Pd3Se4 (space group I41/amd), Te substituting for Se, 1 in 16 by HSE06 -> energy of substitution -0.05 eV
Na3TeH (space group P6_3/mmc, #194), I on the Te site (I_Te), substitution level 1/6 by PET-OMat-S (machine-learned potential) -> energy of substitution 0.58 eV